We ran SevenNet-l3i5 (machine-learned potential) on Sr₂LaYO₈ (Cm) and found that its heat of formation is -2.35 eV atom⁻¹. When neutral V_Pd (site 1 of 2) in Pd₂SnTe₃Se₃ (Cm) (pure-element reservoirs, 27-atom supercell) is calculated with HSE06 hybrid DFT (remark: doubtful: it includes the strain energy of another functional's geometry), the ΔEf is 1.66 eV. When BaGa₄ (1 0 0) (I4/mmm) (film thickness 6.8 Å) is calculated with DFT (PBEsol), the γ_surf is 0.81 J/m2. When TiPt5 (Cmmm) is calculated with PET-MAD-S 1.6 (machine-learned potential), the B0 is 209 GPa. When the (010) surface of MgCdZn2Se4 (Cm) (4.1 Å film) is calculated with HISS, the ionization potential (IP) is 6.87 eV. When neutral V_Ti (site 3 of 3) in TiCu₂Al (P4mm) (pure-element reservoirs, 48-atom supercell) is calculated with r2SCAN meta-GGA, the ΔEf is 3.18 eV. We ran HSE06 hybrid DFT on Zn_Si in Y₂Pd₅Si₂ (P4/mmm) (1 out of 8) and found that its D(E) averaged from about 0.4 eV below to about 0.4 eV above EF is 0.284 states/eV per atom. We ran HSE06 hybrid DFT on a neutral Ta vacancy (site 2 of 3) in Ta4NbV3C8 (Pmm2) (32-atom cell) and found that its D(E) averaged from about 0.4 eV below to about 0.4 eV above EF is 0.249 states/eV per atom. We ran DFT (PBEsol) on hafnium disulfide (Fd3̄m) and found that its heat of formation is -1.60 eV atom⁻¹. When LaPtAs (1 1 0) (I4₁md) (film thickness 7.4 Å) is calculated with PET-OMat-S (machine-learned potential), the γ_surf is 0.86 J/m2. When Ba_Sr in SrMg₂Pd (Cmcm) (1 out of 8) is calculated with DFT (PBEsol), the D(E) averaged from about 0.4 eV below to about 0.4 eV above EF is 0.551 states/eV per atom. When a thin film exposing the (010) face of NiV₂Se₄ (with a thickness of about 8 Å) is calculated with DFT (PBEsol), the work function φ is 4.92 eV.